DFT results

Q: What does transition-state theory on ωB97M-V//r2SCAN+rVV10 give for tricarbonyl(2,3-dimethylbutadiene)ruthenium adsorbed on a full inhibitor layer of acetic acid (bound by AcOH + NH2* → C2H3O2* + NH3; 4.3 per nm²), less one molecule per cell, on a-Si3N4 with 4.3 NH2/nm² and 4.3 NH/nm² (simulation cell cross-section 1.16 nm²) (remark: not checked against measurements; one patch of a glass that a learned potential made; the slab has a lower form; with estimated vibrations)?
A: The Arrhenius activation energy for molecular desorption (250 °C) is 0.71 eV, the lg(k_des/s⁻¹), molecular desorption, T = 150 °C is 10.0, the lg(k_des/s⁻¹), molecular desorption, T = 250 °C is 11.6 and the lg(k_des/s⁻¹), molecular desorption, T = 350 °C is 12.7.

Q: What does transition-state theory on rev-vdW-DF2//r2SCAN+rVV10 give for H2 adsorbed on methylated amorphous SiO2 (a model of SiOCH), with 2.8 Si-CH3 and 1.4 OH per nm², carrying the product of O-H* + Ru(EtCp)2 → O-Ru(EtCp)* + EtCpH (simulation cell cross-section 1.45 nm²) (remark: not checked against measurements; one patch of a glass that a learned potential made; the precursor's own reaction is doubtful; the slab may have a lower form)?
A: The Arrhenius activation energy for molecular desorption (250 °C) is 0.33 eV, the lg(k_des/s⁻¹), molecular desorption, T = 150 °C is 11.3, the lg(k_des/s⁻¹), molecular desorption, T = 250 °C is 12.1, the lg(k_des/s⁻¹), molecular desorption, T = 350 °C is 12.6 and the lg(k_des/s⁻¹), molecular desorption, T = 450 °C is 12.9.

Task: estimate the transition-state theory on HSE06-D3(BJ)//r2SCAN+rVV10 result for tetrakis(dimethylamido)hafnium adsorbed on pristine amorphous HfO2 (simulation cell cross-section 1.19 nm²) (remark: not checked against measurements; one patch of a glass that a learned potential made; the adsorbed molecule has a nearly broken bond).
Answer: Arrhenius activation energy for molecular desorption (250 °C) 3.90 eV, lg(k_des/s⁻¹), molecular desorption, T = 150 °C -23.1, lg(k_des/s⁻¹), molecular desorption, T = 250 °C -14.2, lg(k_des/s⁻¹), molecular desorption, T = 350 °C -8.2 and lg(k_des/s⁻¹), molecular desorption, T = 450 °C -3.9

Task: estimate the transition-state theory on r2SCAN+rVV10 result for MoF6 adsorbed on a full inhibitor layer of pyridine (bound by pyridine → C5H4N* + ½ H2; 4.7 per nm²), less one molecule per cell, on bare W(110) (1.48 nm² cell) (remark: not checked against measurements; it binds more strongly between the inhibitors; the adsorbed precursor is ionized, so this holds only at about one per cell; with estimated vibrations).
Answer: Arrhenius activation energy for molecular desorption (400 °C) 2.21 eV, log10(ν_des / s⁻¹) for desorption of the intact molecule at 400 °C 15.3, lg(k_des/s⁻¹), molecular desorption, T = 250 °C -6.0, lg(k_des/s⁻¹), molecular desorption, T = 400 °C -1.2 and lg(k_des/s⁻¹), molecular desorption, T = 550 °C 1.8